With r2SCAN+U+rVV10, we obtain for WRb<sub>2</sub>Cl<sub>6</sub> in C2/m a Rb root mean square displacement (1D RMSD) at 298 K of 0.187 Å, a W root mean square displacement (1D RMSD) at 298 K of 0.142 Å and a Cl root mean square displacement (1D RMSD) at 298 K of 0.176 Å.

With r2SCAN+rVV10 and r2SCAN, we obtain for C12H16AgBF4N4O2 in P-4 an elastic tensor component C<sub>11</sub> of 19.8 GPa, an elastic tensor component C<sub>12</sub> of 11.4 GPa, an elastic tensor component C<sub>13</sub> of 14.1 GPa, an elastic tensor component C<sub>33</sub> of 19.3 GPa, an elastic tensor component C<sub>44</sub> of 10.0 GPa and an elastic tensor component C<sub>66</sub> of 6.1 GPa.